{"compound": "Ca2MgZn2", "space_group": "Cmmm", "method": "DFT-r2SCAN", "quadrupole coupling size (Mg) [MHz]": 7.25, "highest NQR line (Mg) [MHz]": 2.15, "field gradient Vzz (Zn) [×10²¹ V/m²]": 5.12, "field gradient's asymmetry (Zn)": 0.19, "quadrupole coupling size (Zn) [MHz]": 15.1, "highest NQR line (Zn) [MHz]": 4.50}
{"compound": "Cs₂TiTeS₂", "space_group": "Cmcm", "method": "r2SCAN+rVV10", "quadrupole coupling size (Ti) [MHz]": 23.7, "highest NQR line (Ti) [MHz]": 5.04, "field gradient Vzz (Te) [×10²¹ V/m²]": 6.91, "field gradient's asymmetry (Te)": 0.53, "field gradient Vzz (S) [×10²¹ V/m²]": 1.54, "field gradient's asymmetry (S)": 0.54}